Compound  System  Theory  Remark  Result
methylated amorphous SiO2 with 2.8 Si-CH3/nm² and 1.4 OH/nm² (model of SiOCH)  reaction Hthd → thd* + H* (by O-H scission, opening one of the surface's Si-O bonds; Hthd = 2,2,6,6-tetramethyl-3,5-heptanedione (enol)), 1.45 nm² of surface per supercell  r²SCAN+rVV10  this method missed its lab check on barriers; one patch of a glass that a learned potential made; the slab may have a lower form  reaction barrier from the adsorbed state 1.65 eV; transition-state energy referenced to the reactants at infinite separation 0.57 eV
Si(111), with one H on each top Si atom  etch step (*Si)2Si(OH)2 + HF(g) → (*Si)SiF(OH)2 + *SiH (HF breaking the Si-Si back bond; once the site has reacted with 1 H2O), 1.15 nm² cell  ωB97M-V//r²SCAN+rVV10  r2SCAN+rVV10 missed its lab check on barriers  energy barrier from the adsorbed state 1.72 eV; energy of the TS referenced to the separated reactants 1.26 eV; backward reaction barrier 2.51 eV